Simulation summary

RaNaH₃ (Pm-3m, no. 221) by r²SCAN -> volume 16.3 Å³ per atom